With r2SCAN, we obtain for trigonal ordered Ba0.5Sr0.5Si4O9 (P312) a calculated bandgap energy of 5.08 eV.
Calculations on orthorhombic ordered SnCl1.5Br0.5 (Cmcm) with rVV10 (remark: doubtful) yield a CBM effective mass of 0.63 m_0.
With MACE-MPA-0 (machine-learned potential), we obtain for monoclinic Cs2CaCd2S4 (C2/m) a ΔE_f of -1.18 eV per atom.
With PET-OMAD-S (machine-learned potential), we obtain for tetragonal Mg2Y2AgAu3 (I4mm) a speed of sound (shear waves, polycrystal) of 1.756 km/s and a θ_D^el of 215.9 K.